{"formula": "Ni4Cu3", "sg": "I4/mmm", "case": "(100) surface, 3.7 Å film", "xc": "HSE06", "net moment [μB/atom]": 0.5}
{"formula": "VCl2I", "sg": "Cmcm", "xc": "r2SCAN+rVV10", "net moment [μB/atom]": 0.5}
{"formula": "MoRhCo₂", "sg": "P3m1, #156", "case": "(112̄0) surface plane, slab thickness = 8.0 Å", "xc": "PBEsol", "net moment [μB/atom]": 0.8}
{"formula": "VSn₂", "case": "(0001) thin film, ca. 7 Å thick, outermost tin exchanged for germanium", "xc": "HSE06", "remark": "doubtful: the run may have ended in a false, metastable or unconverged electronic or spin state", "net moment [μB/atom]": 1.0}
{"formula": "Fe₂PtPd", "sg": "P4/mmm, #123", "case": "(110) surface plane, slab thickness = 3.8 Å", "xc": "r2SCAN", "net moment [μB/atom]": 1.9}
{"formula": "CoNiCu₃", "sg": "R3m, #160", "case": "(112̄0) surface plane, slab thickness = 7.4 Å", "xc": "HSE06", "net moment [μB/atom]": 0.6}
{"formula": "Ti₃VO₈", "sg": "Immm, #71", "case": "(001) surface plane, slab thickness = 9.7 Å", "xc": "r2SCAN", "net moment [μB/atom]": 0.1}
{"formula": "Co3Al", "sg": "Fm-3m", "case": "(110) surface, 7.9 Å film", "xc": "WC", "net moment [μB/atom]": 1.0}
{"formula": "BaCoF₆", "sg": "R3̄m, #166", "case": "(112̄0) surface plane, slab thickness = 10.9 Å", "xc": "HSE06", "remark": "doubtful: the cell isn't fully relaxed", "net moment [μB/atom]": 0.5}
{"formula": "Ba₃TaNbCrO₉", "sg": "P3m1, #156", "xc": "OFR2", "net moment [μB/atom]": 0.1}
{"formula": "ScInCrF₆", "sg": "C2, #5", "xc": "PBEsol+U", "net moment [μB/atom]": 0.4}
{"formula": "RuCo₂Cu", "sg": "I4̄m2, #119", "case": "(100) surface plane, slab thickness = 5.3 Å", "xc": "rMS-RPBEl", "net moment [μB/atom]": 1.4}